First-principles data

According to r²SCAN with HSE06 band edges, an oxygen self-interstitial in monoclinic DyMoO₄Cl (space group C2/m) has a 0–0 transition energy for electron capture starting from charge state -1 of 2.37 eV, a relaxation energy E_rel (electron capture, initial charge -1) of 1.73 eV, a mean phonon energy of the q → q − 1 electron-capture transition with q = -1 of 56 meV, a Huang–Rhys factor S (lower bound, electron capture, q = -1) of 30.7 and a classical barrier height Eb for radiationless electron capture at defect charge -1 of 0.06 eV.
According to r²SCAN+rVV10 with HSE06 band edges, an arsenic dopant on a sulfur site in triclinic antimony thiophosphate (space group P-1) (site 2i at 0.2 0.87 0.75) has a 0–0 transition energy for electron capture starting from charge state 0 of 1.71 eV, a relaxation energy E_rel (electron capture, initial charge 0) of 0.72 eV, a mean phonon energy of the q → q − 1 electron-capture transition with q = 0 of 25 meV, a classical barrier height Eb for radiationless electron capture at defect charge 0 of 0.34 eV, an emission maximum assuming radiative electron capture by a center of charge 0 of 0.99 eV and an emission FWHM at 300 K for electron capture in charge state 0 of 0.47 eV.